r2SCAN+D3(BJ) run on tetragonal KAuSe2 (space group P4/mbm) (remark: doubtful) finished: direction-averaged optical dielectric constant = 7.432, long-wavelength refractive index n∞ averaged over polarisation directions = 2.726
PBEsol run on tetragonal Ti4Pt4In2BiSb (space group I-4) (remark: doubtful) finished: direction-averaged optical dielectric constant = 22.09, long-wavelength refractive index n∞ averaged over polarisation directions = 4.699
PBEsol run on orthorhombic Ca4NPSe (space group Cmcm) (remark: doubtful) finished: direction-averaged optical dielectric constant = 7.525, long-wavelength refractive index n∞ averaged over polarisation directions = 2.743
PBEsol run on rhombohedral CdPbSSe (space group R3m) finished: direction-averaged optical dielectric constant = 7.741, long-wavelength refractive index n∞ averaged over polarisation directions = 2.782
PBEsol run on Ba2Zn3CdO6 (space group C2) (remark: doubtful) finished: direction-averaged optical dielectric constant = 5.061, long-wavelength refractive index n∞ averaged over polarisation directions = 2.250
PBEsol run on trigonal BaTa2O6 (space group P-31m), +3% biaxial strain in the (11-20) plane, other dimensions held finished: direction-averaged optical dielectric constant = 3.923, long-wavelength refractive index n∞ averaged over polarisation directions = 1.981
PBEsol run on CsRb3O4 (space group C2) finished: direction-averaged optical dielectric constant = 2.991, long-wavelength refractive index n∞ averaged over polarisation directions = 1.730
PBEsol run on monoclinic Na2In3Br4Cl (space group C2/m) finished: direction-averaged optical dielectric constant = 5.138, long-wavelength refractive index n∞ averaged over polarisation directions = 2.267
PBEsol run on orthorhombic CdPb2S3 (space group Immm), -0.8% biaxial strain in the (001) plane (remark: doubtful) finished: direction-averaged optical dielectric constant = 14.60, long-wavelength refractive index n∞ averaged over polarisation directions = 3.821
SG4 run on cubic Na4Br3I (space group Pm-3m) finished: direction-averaged optical dielectric constant = 3.042, long-wavelength refractive index n∞ averaged over polarisation directions = 1.744, birefringence n∥ − n⊥ relative to the optic axis = 0.000
r2SCAN run on monoclinic K2HSeI (space group P2_1/m) finished: direction-averaged optical dielectric constant = 2.829, long-wavelength refractive index n∞ averaged over polarisation directions = 1.682
AK13 run on orthorhombic ZnGaPO (space group Pca2_1) finished: direction-averaged optical dielectric constant = 6.259, long-wavelength refractive index n∞ averaged over polarisation directions = 2.502
PBEsol run on tetragonal Ca4AsSbO (space group I4mm) (remark: doubtful) finished: direction-averaged optical dielectric constant = 9.278, long-wavelength refractive index n∞ averaged over polarisation directions = 3.046
r2SCAN+D3(BJ)-ATM run on MgZnTe2 (space group Pmc21) finished: direction-averaged optical dielectric constant = 6.168, long-wavelength refractive index n∞ averaged over polarisation directions = 2.483
r2SCAN run on cubic Na4BaSr3As4 (space group P-43m) finished: direction-averaged optical dielectric constant = 5.807, long-wavelength refractive index n∞ averaged over polarisation directions = 2.410, birefringence n∥ − n⊥ relative to the optic axis = 0.000
AK13 run on cubic Ca6HfSe8 (space group Fm-3m) finished: direction-averaged optical dielectric constant = 4.657, long-wavelength refractive index n∞ averaged over polarisation directions = 2.158, birefringence n∥ − n⊥ relative to the optic axis = 0.000
r2SCAN+D4 run on orthorhombic InSbO3 (space group Pna2_1) finished: direction-averaged optical dielectric constant = 4.008, long-wavelength refractive index n∞ averaged over polarisation directions = 2.002
r2SCAN run on rhombohedral NaLuBi2O6 (space group R3) (remark: doubtful) finished: direction-averaged optical dielectric constant = 5.972, long-wavelength refractive index n∞ averaged over polarisation directions = 2.444
r2SCAN+D3(BJ) run on KRbNa2Cd2Te4 (space group C222) finished: direction-averaged optical dielectric constant = 5.498, long-wavelength refractive index n∞ averaged over polarisation directions = 2.345
PBEsol run on orthorhombic Ca2CdAsSb (space group Cmc2_1), on the lattice of Ca2MgAsSb (remark: doubtful) finished: direction-averaged optical dielectric constant = 12.10, long-wavelength refractive index n∞ averaged over polarisation directions = 3.478
PBEsol run on orthorhombic InAl3As4 (space group Pmm2) (remark: doubtful) finished: direction-averaged optical dielectric constant = 10.53, long-wavelength refractive index n∞ averaged over polarisation directions = 3.245
AK13 run on orthorhombic Sr2Mg3O5 (space group Immm) finished: direction-averaged optical dielectric constant = 3.198, long-wavelength refractive index n∞ averaged over polarisation directions = 1.788
PBEsol run on Sr2CaI6 (space group P-62m) finished: direction-averaged optical dielectric constant = 5.051, long-wavelength refractive index n∞ averaged over polarisation directions = 2.248, birefringence n∥ − n⊥ relative to the optic axis = -0.041
r2SCAN run on monoclinic Ca2SnGeSe4 (space group P2/m), -0.75% biaxial strain in the (001) plane (remark: doubtful) finished: direction-averaged optical dielectric constant = 9.142, long-wavelength refractive index n∞ averaged over polarisation directions = 3.024